1. w-Al0.67Sc0.33N(0001) capacitor (Ir(110) electrodes, shorted, V = 0), 8 cation planes thick, ordered alloy with zigzag chains of the rarer cation, fcc Ir strained to fit the film, abrupt single-domain model, at the interface that the polarization points toward: r2SCAN+rVV10 (remark: not checked against measurements) N_contacts/A for N(film)–Ir(electrode) 6.0 per nm², shortest contact distance between film N and electrode Ir atoms 2.28 Å, average N(film)–Ir(electrode) contact distance 2.38 Å, N_contacts/A for Al(film)–Ir(electrode) 19.3 per nm², shortest contact distance between film Al and electrode Ir atoms 2.47 Å, average Al(film)–Ir(electrode) contact distance 2.73 Å